Computed values

With r2SCAN, we obtain for IrBaAgH6 in F-43m a ρ_calc of 6.668 g/cm^3, a mean nearest-neighbour (NN) spacing of 1.901 Å, a unit-cell parameter a of 7.616 Å and an Ag-site bond length averaged over the 12 nearest neighbours of 2.703 Å. Calculations on CdCaBaSb2 in Cmc2_1 with M11 yield a calculated minimum direct energy gap of 5.424 eV. As measured, Mn3Ge (D0_22, I4/mmm) has a saturation moment per atom of 0.23 μB (298 K, composition Mn3.4Ge). With LDA+SOC, we obtain for hexagonal Mn3Ge in P63/mmc a total magnetic moment per atom of 1.42 μB per atom. With PBEsol, we obtain for scheelite NbYO4 (+0.75% [001] uniaxial strain) a ΔE vs. the undeformed cell of 0.394 meV atom⁻¹ and a uniaxial tensile stress (negative in compression) of 1.381 GPa.